| Formula | Space group | Case | Theory | Remark | Result |
|---|---|---|---|---|---|
| fluorinated (1̄11) surface of monoclinic HfO₂ with 18.3 F atoms per nm² | - | reaction Hf* + 4 F* + PEt3(g) → Hf vacancy + HfF4(PEt3)(g) at a top Hf atom (originally bonded to 6 F; already out on the surface, 6.3 Å from its lattice site), in a rebuilt form of the surface, 1.31 nm² cell | rev-vdW-DF2//r2SCAN+rVV10 | not checked against measurements; the surface has many rebuilt forms, and lower ones may exist; the surface is metastable, as it has a lower form | overall energy of reaction per atom etched 1.11 eV |
| the aqueous oxidation of the Si-Si bond of SiF3-Si(SiH3)2GeH3 (a cluster model of SiGe) by peracetic acid | - | 3 further explicit waters, etchant at 1 mol/L, multistep oxidation | r2SCAN-D4/SMD//B3LYP-D4 | this method missed its lab check; the change with temperature is unreliable | log10 of the reaction rate per bond in 1/s from the Eyring equation at 80 °C with 1 M etchant 7.5 |
| bare β-Mo2N(001) | - | etch step *NH + HBr(g) → Br (on 3 Mo) + *NH-H (HBr splitting its H-Br bond; once the site has reacted with 1 HBr), 1.44 nm² cell | r2SCAN+rVV10 | not checked against measurements; a barrierless path may exist; a higher saddle may lie on the way; a lower path may exist; r2SCAN+rVV10's magnetism here may be an artefact; the saddle covers only a later part of the step; the saddle covers only part of the step; the surface is metastable, as it has a lower form | reverse reaction barrier 0.85 eV |
| alpha-cristobalite SiO₂ (101) surface carrying 4.9 × 10¹⁴ single silanols/cm² | - | band of the Si-H stretch of SiH2 bonded to N and O (2 modes per cell) at the reacting site after the step O-SiMe3* + SiH2(NEt2)2 → O-SiH2(NEt2)* + SiMe3(NEt2) (earlier: SiMe3(NMe2) binds at O-H and loses NMe2 as HNMe2), 1.6 nm² cell | rev-vdW-DF2 | such values missed their lab check in r2SCAN+rVV10; the product may have lower forms | intensity-weighted harmonic frequency ΣI_iω_i/ΣI_i 2156 cm-1 |
| gas-phase protolysis SiH(N(CH3)2)3 + HBr → SiHBr(N(CH3)2)2 + HN(CH3)2 | - | - | r2SCAN-D4//ωB97X-D3(BJ) | the same calculation in ωB97M-V missed its lab check on activation energies | enthalpy of the singlet transition state for step 2 of 2 relative to the separated reactants at 298 K -22.6 kJ mol⁻¹ |
| TaN | P6̄m2, hexagonal | freestanding 1.3 nm thick membrane with (0001) surface orientation, made, 9 atomic layers, both faces Ta-terminated, with 6.7 O atoms/nm² adsorbed in an ordered layer on the top face, 300 K, current along [11-20] | PBEsol on rescaled r2SCAN geometries | not checked against measurements; a slightly lower magnetic state may exist; for the clean film: functionals differ widely on its moments | fraction of the adsorbate-free film's ballistic conductance along the same lattice direction 0.928 |
| parallel bilayer of Bi2Te3 in AbCaB AbCaB stacking | - | sites lettered from the bottom, anions in capitals | r2SCAN+rVV10 | not checked against measurements | calculated bandgap energy 1.0 eV |
| HfO₂(1̄11) (monoclinic, hydroxylated, terminal OH 2.3/nm², bridging OH 2.3/nm²) | - | band of the Hf-F stretch of F bonded to Hf and Mo (the higher in wavenumber of 2 such; 2 modes per cell) at the reacting site before the step O-MoF5* + H2O → O-MoF4(OH)* + HF (earlier: MoF6 binds at O-H and loses F as HF), 1.3 nm² cell | r2SCAN+rVV10 | other bonds also changed, which the equation doesn't show | average length of the stretching bonds 2.074 angstrom; Cartesian force constant of the bonded pair projected onto the bond axis 8.1 eV/Å² |